compound & symmetry & theory & remark & energy of mixing ΔE_mix (reference states: BaO and BaS, both in space group Fm-3m) [meV atom⁻¹] \\
\hline
Ba2SO & P4/mmm, #123 & LDA & doubtful: it includes the strain energy of another functional's geometry & 230.0 \\
Ba4S3O & Pm-3m, #221 & MACE-MPA-0 (machine-learned potential) & doubtful: the cell and its end members may not have kept one structure & 125.5 \\